trigonal BaFePtO₆ (space group P3̄1c) (magnetic ordering: ferromagnetic) was studied in PBEsol, where its volume equals 14.1 Å³ per atom.

trigonal HgCu₃S₃Te (space group P3m1) was studied in MACE-MPA-0 (machine-learned potential), where its volume equals 21.6 Å³ per atom.

Within LDA, cubic GaBi (space group Pm3̄m) is found to have a volume of 23.8 Å³ per atom.

Within HISS, orthorhombic Ru₂RhAgAl₆ (space group Amm2) is found to have a volume of 13.9 Å³ per atom.